Computed values

Within r2SCAN meta-GGA, Zn3Mn9O16 (P-4m2) is found to have a largest longitudinal piezoelectric strain coefficient of 0.5 pC/N, a largest longitudinal piezoelectric stress coefficient of 0.06 C/m², a largest transverse coefficient e31,f of a clamped film of 0.07 C/m², a hydrostatic piezoelectric coefficient of 0.0 pC/N and a largest piezoelectric shear coefficient of 1.1 pC/N.

Mg2VF6 (P42/mnm) was studied in r2SCAN+U (remark: the magnetic order is undecided), where its largest atomic moment equals 2.28 μB, its magnetisation equals 0.34 T and its lead of parallel spins over the best other order equals 0.0 meV per magnetic atom.